hexagonal SrHOI (P63mc) by r2SCAN+D4 => CBM effective mass 0.36 m_e
Ru4FeAl5 (P4/mmm), neutral Ru-on-Al antisite (site 1 of 3), 40-atom cell, from the pure elements by GGA-PBEsol (remark: doubtful) => formation enthalpy 2.09 eV